{"formula": "F-terminated Si(100)-(2×1), one F per dimer atom", "case": "etch step (*Si)2(*SiF)GeF + HF(g) → (*Si)(*SiF)GeF2 + *SiH (HF breaking the Ge-Si back bond; Ge in place of the reacting Si atom), 1.18 nm² surface cell", "xc": "r²SCAN+rVV10", "remark": "this method missed its lab check on barriers", "activation energy from the adsorbed state [eV]": 1.83, "transition-state energy vs. reactants at infinite separation [eV]": 1.25, "Ea,rev [eV]": 1.26}
{"formula": "alpha-cristobalite SiO₂(101) with 4.9 surface OCH₃ sites/nm²", "case": "reaction aniline → NHPh* + H* (by N-H scission, opening one of the surface's Si-O bonds), 1.63 nm² supercell", "xc": "optB88-vdW//r²SCAN+rVV10", "remark": "r2SCAN+rVV10 missed its lab check on barriers", "activation barrier from the adsorbed state [eV]": 2.14, "ETS − E(separated reactants) [eV]": 1.41}
{"formula": "bare β-Si3N4(0001)", "case": "etch step CF4(g) → CF2 (on 1 N) + 2 F (each on 1 Si) (CF4 breaking its C-F bond), 1.50 nm² cell", "xc": "HSE06-D3(BJ)//r²SCAN+rVV10", "remark": "not checked against measurements; the surface is metastable, as it has a lower form", "activation energy from the adsorbed state [eV]": 0.95, "transition-state energy vs. reactants at infinite separation [eV]": 0.68, "Ea,rev [eV]": 5.35, "overall activation energy, taken as the largest climb from any state to a later one [eV]": 0.95}
{"formula": "amorphous Al₂O₃ with 7.2×10¹⁴ OH/cm²", "case": "reaction OH* + HCOOH → O2CH* + H2O, 1.11 nm² supercell", "xc": "optB88-vdW//r²SCAN+rVV10", "remark": "r2SCAN+rVV10 missed its lab check on barriers; includes a surface proton's move; one patch of a glass that a learned potential made; the slab has a lower form", "activation barrier from the adsorbed state [eV]": 0.15}